Calculated properties

orthorhombic TiZrHf6O16 [Amm2] / DFT (PBEsol) / average volume per atom: 10.9 A^3/atom
orthorhombic ordered Zr0.5Ti0.5B2 [Immm] / DFT (PBEsol) (remark: doubtful: it includes the strain energy of another functional's geometry) / ΔE_mix vs. P6/mmm TiB2 and P6/mmm ZrB2: 47.55 meV per atom
rhombohedral ScLuLa2O6 [R3] / SevenNet-l3i5 (machine-learned potential) / elastic stiffness c44: 40.93 GPa / maximum zone-centre phonon frequency ω_max of the modelled cell: 572.3 1/cm / isotropic Poisson ratio (VRH): 0.287 / longitudinal wave speed cL in a polycrystal: 5.348 km/s / polycrystalline transverse sound velocity: 2.922 km/s / θD^el: 382.3 K
orthorhombic IrVWHfO8 [Pmmm] / DFT-LDA (remark: doubtful) / average volume per atom: 10.8 A^3/atom